Simulation summary

Within hybrid DFT (HSE06), a Mn_Al center (site 1 of 2) in InGa3Al2N6 (Cm, No. 8) (25% Mn doping) (remark: doubtful) is found to have a theoretical maximum gap around the Fermi energy of 1.359 eV.

the (010) GaAlN2 surface (Pmc2_1, No. 26) (11.0 Å thick layer) was studied in DFT-PBEsol, where its theoretical lowest direct bandgap equals 2.235 eV.

A Ru_Re center (site 2 of 4) in MoRe2Se4 (P1, No. 1) (1 in every 8 substituted) was studied in DFT-PBEsol, where its substitutional energy equals 0.69 eV.

The (10-10) surface of Pb3SeTe2 (P-3m1) (7.9 Å film) was studied in DFT-PBE, where its ionization potential (IP) equals 4.67 eV.

Within vdW-DF-C09, the (010) surface of TaNbO5 (Cm) (7.7 Å film) is found to have an ionization potential (IP) of 6.32 eV.

Zn substituting for Pd in Co2PtPdSi2 (P-4m2) (1 in 4) was studied in DFT-PBE, where its cell length a equals 3.897 angstrom, its cell parameter along the c axis equals 5.468 angstrom, its ⟨d⟩ from the doped site to its 10 NNs equals 2.634 angstrom and its volume change per atom equals -0.146 %.

An As_Ge center (site 4 of 4) in Si3CGe2 (Cm, No. 8) (25% As doping) was studied in DFT (r2SCAN), where its average DOS within approximately ±0.4 eV of the Fermi level equals 0.171 states/eV per atom.

Ge substituting for Ga (6-fold site) in Mg2Ga3AlO8 (Imm2) (1 in 6) was studied in TPSS (remark: doubtful: it includes the strain energy of another functional's geometry), where its substitutional energy equals 2.36 eV.

Within DFT-PBEsol, the (100) NiZnAl4 surface (I422, No. 97) (6.0 Å thick layer) is found to have an average DOS within approximately ±0.2 eV of the Fermi level of 0.427 states/eV per atom.

Within DFT-PBEsol, the (010) TiPdSi2 surface (Pmc2_1, No. 26) (4.8 Å thick layer) is found to have a theoretical lowest direct bandgap of 0.208 eV.

Within DFT-PBE, TaNbAs2O10 (Pmc2_1, No. 26) is found to have an energy of mixing ΔE_mix (reference states: TaAsO5 and NbAsO5, both in space group Pnma) of -0.083 meV per atom.

Within PBE+D3(BJ), MgCd4Se5 (R3m, No. 160) is found to have a theoretical lowest direct bandgap of 0.710 eV.